We ran HSE on Cs2NaCrF6 [Fm-3m] and found that its calculated largest eigenvalue gap in the neighborhood of the Fermi level is 5.735 eV, its calculated energy separation between the highest filled and lowest empty states is 5.735 eV and its largest local magnetic moment (spin contribution) is 2.597 Bohr magnetons.

When AuFrSe [#63] is calculated with HSE, the calculated largest eigenvalue gap in the neighborhood of the Fermi level is 2.365 eV and the calculated energy separation between the highest filled and lowest empty states is 2.365 eV.

We ran N12 on Ag₂CaF₈Ge [#65] and found that its calculated largest eigenvalue gap in the neighborhood of the Fermi level is 2.094 eV and its calculated energy separation between the highest filled and lowest empty states is 2.094 eV.

When a neutral Si-on-Sn antisite (site 1 of 3) in Sn3Si4Ge7 [Imm2] (28-atom cell) is calculated with r²SCAN, the calculated largest eigenvalue gap in the neighborhood of the Fermi level is 0.346 eV and the calculated energy separation between the highest filled and lowest empty states is 0.346 eV.